Within r2SCAN, Co1 O7 P2 Zn1 (space group P1, No. 1) is found to have a net magnetic moment μ of 0.27 Bohr magnetons per atom.
Within HSE06, Al5P3Se3 (space group Pmm2) is found to have a max. Γ phonon freq. (computed cell) of 463.9 cm-1.
BaSr2Sc4O9 (space group R-3m) was studied in SevenNet-0 (machine-learned potential), where its formation energy per atom equals -3.28 eV/atom.
ZrTa2VSi2 (zirconium tantalum vanadium silicide) (space group Cm, No. 8) was studied in r2SCAN, where its intrinsic resistivity at 300 K equals 47.9 μΩ cm.
Within SevenNet-0 (machine-learned potential), AgGaO2 (silver gallium oxide) (space group I-42d, No. 122) is found to have a formation energy per atom of -1.20 eV/atom.
Within BEEF-vdW, Rh3Al5 (space group P-6m2) is found to have a calculated energy band gap of 0.00 eV.
Within PBEsol, ScNi2P2 (scandium nickel phosphide) (space group I4/mmm, No. 139) is found to have a resistivity–mean free path product in the basal plane of 17.73 10⁻¹⁶ Ω m², a c-axis resistivity scaling figure of merit (ρ0λ) of 14.26 10⁻¹⁶ Ω m², a ν_VRH of 0.293, a polycrystalline longitudinal sound velocity of 6.994 km/s, a speed of sound (shear waves, polycrystal) of 3.787 km/s and an elastic-constant Debye temperature TD of 539.1 K.
Ca2AuGa (space group Fm-3m) was studied in r2SCAN, where its formation energy per atom equals -0.62 eV/atom.
Y4Hf3ZrAs4 (space group C2/m) was studied in r2SCAN, where its mean atomic volume equals 21.9 A^3/atom.
Within PBEsol, MgCd2BeSe4 (magnesium cadmium beryllium selenide) (space group Pm, No. 6) is found to have a formation energy per atom of -0.73 eV/atom.
Within r2SCAN, As1 Br5 Cl1 Cs2 Na1 (space group I4mm, No. 107) (remark: doubtful) is found to have a hole effective mass (harmonic mean over directions) of 1.853 m_e.
Sr5MgO6 (strontium magnesium oxide) (space group C2/m, No. 12) ((100) biaxial strain, ε = +1%) was studied in HSE06, where its calculated energy band gap equals 4.91 eV.
BiRhI6 (bismuth rhodium iodide) (space group C2, No. 5) was studied in r2SCAN+D3(BJ), where its calculated lowest direct band-gap energy E_dir equals 1.445 eV.
Sc2GaN3 (scandium gallium nitride) (space group P-3m1, No. 164) was studied in GLLB-SC, where its calculated lowest direct band-gap energy E_dir equals 3.413 eV.
LaZrSi3 (lanthanum zirconium silicide) (space group P63/mmc, No. 194) was studied in PET-OMAD-S (machine-learned potential), where its lowest Γ-point phonon frequency excluding acoustic modes (imaginary reported as negative) equals 76.19 cm-1.
Ti3Mo2Si2C7 (space group R3m) was studied in PBEsol+DMFT, where its calculated energy band gap equals 0.00 eV.